Computed values

When SiN0.36O1.45 deposited on ML WSe2 is calculated with dielectric-dependent PBE0 (remark: a learned potential made the glass; this method failed its lab check), the computed gate dielectric bandgap is 7.397 eV.

We ran r2SCAN+rVV10 on a Bi (0001) coating on CoSi (001) and found that its work of interfacial separation per unit area is 1.09 J/m², its Young's contact angle is 0 deg and its vertical distance across the interface is 2.28 angstrom.

We ran r2SCAN+rVV10 on the MgF2 (110) [P42/mnm]/Bi2O2Se (101) [I4/mmm] interface and found that its interface separation energy is 0.42 J/m², its shortest interfacial contact distance is 1.99 angstrom and its potential step due to the interface dipole is 1.08 eV.

When Fm-3m HgF2(110) on I4/mmm Bi2O2Se(103) is calculated with r2SCAN+rVV10 with HSE06 band edges, the VBO (HgF2 − Bi2O2Se) is -2.10 eV.

When the RuS2 (100) [Pa-3]/PbTiO3 (100) [P4mm] heterojunction is calculated with r2SCAN+rVV10 with HSE06 band edges, the VBO (RuS2 − PbTiO3) is -0.48 eV and the CBO (RuS2 − PbTiO3) is -1.59 eV.

We ran HSE06+SOC on Zn0.6875Cd0.3125S0.8125Se0.1875/Hg0.3125Mg0.6875S on ZnSe(110) and found that its CBO (Hg0.3125Mg0.6875S − Zn0.6875Cd0.3125S0.8125Se0.1875) is -0.168 eV, its VBO (Zn0.6875Cd0.3125S0.8125Se0.1875 − Hg0.3125Mg0.6875S) is 0.296 eV, its computed band gap of Zn0.6875Cd0.3125S0.8125Se0.1875 is 2.461 eV and its computed band gap of Hg0.3125Mg0.6875S is 2.589 eV.

When I4/mmm Pa(110) on P42/mnm MgF2(101) is calculated with r2SCAN+rVV10 with HSE06 band edges (remark: this method failed a lab check: a barrier's change between two metals on one substrate), the φ_Bn is 2.38 eV and the φ_Bp is 7.25 eV.

We ran r2SCAN+rVV10 on a TiN (001) coating on OsO2 (110) (remark: this method failed its lab check) and found that its work of interfacial separation per unit area is 3.07 J/m² and its work of adhesion (capped at twice the metal surface energy) is 3.07 J/m².